Computed values

Be2Ge2AsP3 [C2], Be migration by the vacancy mechanism, charge: 2, path: the easiest that leads in all three directions
functional: r2SCAN on a learned potential's paths
migration energy for three-dimensional diffusion: 2.29 eV

BN [P6_3/mmc, hexagonal], interstitial Br diffusion, hexagonal, 1+ charge state
functional: r²SCAN
migration barrier in the (0 0 1) plane: 0.18 eV

Al7Cu2Ca3(0001) slab [R-3m, rhombohedral], Al-terminated, with Ca beneath
functional: r²SCAN
work function Φ: 3.72 eV

AgGaTeS [I212121], (101) surface, ending in Ag over S, from the bulk band edges
functional: HSE06
valence band maximum below the vacuum level: 5.77 eV